1. monoclinic CsTiTe2(001) surface in C2/c, 8.8 Å thick layer: r2SCAN surface energy 0.49 J/m2
2. tetragonal LaNb2Al4(100) surface in I4/mmm, 7.0 Å thick layer: r2SCAN surface energy 1.62 J/m2